DFT results

Calculations on MnCo₄Ge₆ in I-42m with r2SCAN, from the Fermi surface yield a ⟨ω_p⟩ of 2.80 eV. With r2SCAN, from the Fermi surface, we obtain for SrNi2Al9 in P6/mmm a ⟨ω_p⟩ of 4.23 eV. With r2SCAN, from the Fermi surface, we obtain for CrCuAl in P4/nmm a ⟨ω_p⟩ of 2.08 eV.